DFT results

Crystal, Space group, System, Functional, Remark, Defect formation energy [eV]
zinc-blende CdO, -, "neutral vacant oxygen site, oxygen-rich, 32 atoms/cell", SevenNet-0+D3(BJ) (machine-learned potential), -, 2.7
ordered Hf₀.₅Zr₀.₅N, "P-6m2, no. 187", "neutral vacant nitrogen site, 36-atom host supercell, chemical potentials taken from the elemental phases", PET-OMAD-S (machine-learned potential), -, 3.4
Ge1 Sb2 Se4, -, "neutral antisite germanium on the antimony sublattice (site 2 of 2) in a sheet, 28-atom host supercell, chemical potentials taken from the elemental phases", rev-vdW-DF2, -, 0.0
ordered GaP₀.₅Sb₀.₅, "R3m, no. 160", "neutral antisite gallium on the antimony sublattice (site 1 of 2), 32-atom host supercell, chemical potentials taken from the elemental phases", PBEsol, doubtful: it includes the strain energy of another functional's geometry, 0.6